Computed values

Compound  Symmetry  System  Method  Bader charge of the Gd atom in charge state 0 [e]
ordered In0.25Al0.75As  No. 215  point defect Gd(In), atomically ordered alloy  r²SCAN  1.69